Simulation summary

r2SCAN on HSE06 geometries run on α-GaN, nearest-neighbor Fe_Ga–Al_Ga pair, charge 0, spin 5/2, about C1 symmetry, nucleus: Ga with 4 N at 1.95 Å, 3.2 Å from the atom with the most spin finished: ⁶⁹Ga quadrupolar coupling constant C_Q = -2.07 MHz, site spin magnetisation (Voronoi-cell integration) = 0.010 electrons
DD-PBE0 on HSE06 geometries run on β-Ga2O3 [C2/m], Li on Ga's site next to Si on Ga's site, charge +1, spin 1, on the Ga site with 4 O at a mean 1.84 Å and the Ga site with 4 O at a mean 1.84 Å, about C1 symmetry, nucleus: Ga with 6 O at 1.91 to 2.09 Å, 2.0 Å from the atom with the most spin (remark: the sign means little, as η is near 1) finished: ⁶⁹Ga quadrupolar coupling constant C_Q = -18.8 MHz